Calculated properties

| Compound | Symmetry | Case | Theory | Remark | Result |
|---|---|---|---|---|---|
| Fe3In2Si3 | No. 2 | - | PBEsol | - | energy of formation -0.20 eV per atom |
| ScTiCu4GaAl | No. 123 | neutral V_Al, 32 atoms per supercell, pure elements as reference | PBEsol | - | defect formation energy 2.96 eV |
| Rh7Ga | Fm-3m | Zn substituting for Ga, 1 in 4 | PBEsol | - | substitution energy 0.71 eV |
| Y2RuNi | Fm-3m | neutral Y vacancy, 32-atom cell, from the pure elements | HSE06 | doubtful: it includes the strain energy of another functional's geometry | defect formation energy 3.95 eV |